First-principles data

Compound, Symmetry, System, Theory, Remark, Result
monoclinic HfO2, P21/c, "Ca_{Hf}–H_{i} complex, N↑ − N↓ equivalent to 1 μB at q = -2 and 0 μB at q = -3, higher-lying local minimum at q = -2", HISS + one-dimensional multiphonon theory with HSE06 coupling, "one charge is never the lowest (negative U); the pair isn't bound at some charges; the host also self-traps holes; from an extrapolated curve; other routes probably dominate; depends on where the coupling is taken; such values missed their lab check badly, and real capture can be far faster", direct multiphonon capture cross-section at 300 K (hole capture at charge -3) 7.6e-19 cm²
CoSi2, Fm-3m, "fluorite-type structure, at 2 GPa hydrostatic tension, shear on (001) along [110] with other stresses relaxed, stress and strain relative to the dilated state", r²SCAN, past the first instability in r2SCAN, true shear stress (at 14% shear strain) 10.5 GPa
bare GaN(10-10), -, "band of the Ga-Cl stretch of Cl bonded to Ga (one mode per cell) at the reacting site after the step MoO2Cl2 → MoO2Cl* + Cl*, 1.0 nm² cell", GGA-PBEsol, not checked against measurements; the product may have lower forms, "infrared intensity (per cell, field normal to the surface) 8.8 km/mol"
CuAu-I ordered In0.5Ga0.5As, -, "Ag_{Ga} defect, ordered phase of the alloy, minimum-energy defect configuration at each q", HSE, the spin is unsure; not checked against measurements, change in formation energy at a hydrostatic volume change of -1.5% (charge 0) 28 meV; change in formation energy at a hydrostatic volume change of +1.5% (charge 0) -28 meV; change in formation energy at -2% biaxial strain in the (001) plane (charge 0) 161 meV; change in formation energy at +2% biaxial strain in the (001) plane (charge 0) -248 meV; change in formation energy at +1% strain under uniaxial stress along [100] of the tetragonal cell (charge 0) -62 meV
amorphous In-Ga-Zn oxide (In:Ga:Zn = 1:4:1), -, "Ga atom (neighbours O at 1.82, 1.82, 1.89 and 1.93 Å; nearest metal Ga at 2.99 Å; 2.37 Å from the defect) at interstitial H (charge +1; as a hydroxyl; nearest metals Ga at 2.3 Å, Ga at 2.4 Å, Ga at 2.7 Å, Ga at 3.0 Å and Ga at 3.0 Å)", HSE06 ΔSCF on r2SCAN geometries, "not checked against measurements; a learned potential made the glass; without the cell's charged background, about 0.2 eV higher per unit of positive charge", core-level Ga 2p binding-energy shift (relative to its element's mean in the defect-free film) 0.40 eV
GeSe in the amorphous state, -, "reaction Ge-Ge + H2 → Ge-H + H-Ge of one molecule with one Ge-Ge bond, at one 2.52 Å bond picked as typical, with the attacked Ge bonded to 4 Ge, and the leaving Ge to 2 Se and 2 Ge at angles of 85°, 114° and 120° to the bond", r2SCAN+rVV10, this method missed its lab check on reaction energies; a learned potential made the glass; other bonds change too, "free energy of reaction (each gas at 1 bar, 25 °C) 1.30 eV; free energy of reaction (each gas at 1 bar, 400 °C) 1.78 eV; free energy of reaction (each gas at 1 bar, 900 °C) 2.40 eV"
WC, P-6m2, K_{W} defect, r²SCAN, not checked against measurements; may not be converged with the cell's size, solution energy (against bulk K and bulk W) 11.17 eV
F on N's site in a stack of monoclinic HfO2(010) between TiN(001) electrodes with 7.5 more O per nm², -, "in the electrode's outer plane at interface 1, at a site bonded to 5 Ti, 9.4×10¹³ per cm²", LAK, one site in one model, Bader charge of the F atom -0.83 e
"indium zinc oxide (amorphous, 2 In per 1 Zn)", -, "O atom (bonded to 4 In; 2.98 Å from the defect) at interstitial H (charge +1; as a hydroxyl; nearest metals In at 2.5 Å, In at 2.6 Å, Zn at 2.7 Å, In at 2.8 Å and Zn at 2.9 Å)", HSE06 on r2SCAN geometries, such values missed their lab check; a learned potential made the glass, quadrupole coupling C_Q of ¹⁷O 3.98 MHz
O_i at the SiO2/Al0.25Ga0.75N interface for both polarities of Al0.25Ga0.75N, -, "2.4 Å into the Al0.25Ga0.75N from interface 2, the N face, (000-1), of Al0.25Ga0.75N against SiO2, bonded to 2 Al + 2 Ga at charge +2, bonded to 2 Al + 1 Ga at charge -2", TASK, one site in one model; shallow levels aren't counted; includes a wider rearrangement of the stack; the defect moves or rebonds away from this site, stable charge with the Fermi level at the VBM of Al0.25Ga0.75N 2 e; stable charge with the Fermi level at the CBM of Al0.25Ga0.75N -2 e
Co, P63/mmc, "substrate-free layer, 1.19 nm thick, parallel to the (0001) plane, 6 layers of atoms, upper face decorated with ordered fluorine adatoms (9.6 nm⁻²), J ∥ [11-20], T = 300 K", r2SCAN on rescaled PBEsol geometries, not checked against measurements; for the clean film: a lower magnetic state may have been missed, ratio to the clean film's ballistic conductance (along the same crystal direction) 0.809
bare Ru(0001) surface, -, "band of the antisymmetric Ru-O stretch of O bonded to three Ru (2 modes per cell) at the reacting site after the step OMe* → O* + CH3* (earlier: OMe is adsorbed alone), A_cell = 1.0 nm²", r2SCAN+rVV10, such values missed their lab check in r2SCAN+rVV10; the product may have lower forms, harmonic wavenumber of the band's lowest mode 425 cm-1; harmonic wavenumber of the band's highest mode 431 cm-1
Nb4N3, I4/mmm, "H migration by the interstitial mechanism, no tunneling, in the fastest direction, within the (001) plane, under 1 bar of H2, as if the solution stayed dilute and no compound formed", RPBE + harmonic transition-state theory on rescaled r2SCAN geometries and vibrations, "not checked against measurements; a lower path may have been missed; beyond the dilute limit, so only a formal value", log10 of the permeability in atoms/(m s) (100 °C) -19.0; log10 of the permeability in atoms/(m s) (400 °C) -1.6
TaB2, P6/mmm, "added Ge atom, having taken the site of one B, which it pushed off", r²SCAN, -, magnetic moment of Ge 0 μB; relaxation volume 23.5 Å³; shortest Ge-B distance 1.97 Å
W vacancy near the interface of amorphous Al2O3 on monolayer WSe2, -, "z = 3.2 Å into the ML WSe2 from interface 2, site with 6 Se nearest neighbours", r2SCAN+rVV10, one site in one model; one charge is only metastable; the same calculation in HSE06 missed its lab check, transition level above valence band of monolayer WSe2 (+1/0) -0.27 eV
cubic InP, F-43m, "Cr_{In} defect, spin magnetic moments of 3 and 4 μB in charge states 0 and -1, respectively", HISS, such values missed their lab check, vertical emission energy if radiative (electron capture at charge 0) 0.82 eV; vertical photoionization energy (electron release from charge -1) 1.26 eV; vertical emission energy if radiative (hole capture at charge -1) 0.47 eV; vertical photoionization energy (hole release from charge 0) 0.91 eV
amorphous silicon oxycarbide with 9% C and no H (modelled as Si42C10O64), -, "reaction Si-O + HBr → Si-Br + H-O of one molecule with one Si-O bond, at one 1.66 Å bond picked as typical, with the attacked Si bonded to 3 O and 1 C, and the leaving O to 2 Si at an angle of 129° to the bond", r2SCAN+rVV10, this method missed its lab check on reaction energies; the glass is a bond-switching model; the attacked bond doesn't fully break, "reaction energy (from the free gas and the empty glass, negative if favourable) 1.57 eV"
C, Fd-3m, "N on C's site next to Si on C's site, charge 0, spin 1/2, about Cs symmetry, nucleus: C with 4 C at 1.49 to 1.55 Å, 1.49 Å from the atom with the most spin", PBEsol on HSE06 geometries, -, isotropic ¹³C hyperfine coupling a -8.25 MHz; axial ¹³C hyperfine coupling b (A∥ = a + 2b) 0.95 MHz; net spin on the atom (in its Voronoi cell) 0.001 electrons
Si dangling bond back-bonded to three O atoms near the SiO2/Si(110) interface, -, "4.3 Å into the amorphous SiO2 from interface 2, total charge 0, reaction: Si-H + HCl → Si-Cl + H2", r²SCAN, one path at one site in one model; not checked against measurements, energy of the transition state relative to the neutral passivated site alone and HCl in the gas 1.98 eV; energy of the final state relative to the neutral passivated site alone and HCl in the gas -0.53 eV; reaction energy from separated reactants to separated products -0.63 eV
(0001) surface of β-Si3N4 bearing 6.0 NH2 and 6.0 NH per square nanometer, -, "band of the N-H stretch of weakly hydrogen-bonded NH bonded to two Si (one mode per cell) at the reacting site after the step Ru(chd)(CO)3 → Ru(chd)(CO)2* + CO (chd = 1,3-cyclohexadiene), A_cell = 1.5 nm²", GGA-PBEsol, not checked against measurements; the product may have lower forms, "infrared intensity (per cell, field normal to the surface) 1.4 km/mol"
Lu substituting for W in free-standing monolayer 2H-WSe2, -, -, HSE, "a lower bound, as the guest's own compounds aren't counted; not checked against measurements", "formation energy when neutral (W-rich, with Lu from hcp Lu) 0.06 eV; formation energy when neutral (Se-rich, with Lu from hcp Lu) -1.89 eV"
Al2O3, -, "recoiling Al atom, corundum structure, bonded to 6 O, 190-atom cell at 0 K, kicked along [1 -0.1 -0.9 0.02], 42° from pointing at a bonded neighbour, on a line that passes 0.5 Å from the Al atom 2.8 Å ahead", r2SCAN molecular dynamics, this method missed its lab check in oxides; there may be one vacancy fewer, "threshold displacement energy (for a Frenkel pair, not necessarily of the struck atom) 84.8 eV"
reaction Si2H6* → 2 SiH3* on Ni/Si-terminated NiSi(111) precovered with 1.9 acac per nm², -, "1.54 nm² cell, acac: acetylacetonate", RPBE//rev-vdW-DF2, not checked against measurements, reaction energy (each species adsorbed separately) -0.91 eV
CoAl, Pm-3m, "randomly placed interstitial C atoms, 2.8 per 100 lattice sites, begun with parallel moments, atoms at rest, averaged over directions", r2SCAN + Kubo-Greenwood on PBEsol geometries, "not checked against measurements; over 15% unsure, as the sampled cells differ; some moments ended antiparallel, which may not be the lowest order; this functional tends to overestimate metals' moments", residual resistivity of one spin channel alone (spin parallel to the starting moments) 160 μΩ cm; residual resistivity of one spin channel alone (spin antiparallel to the starting moments) 150 μΩ cm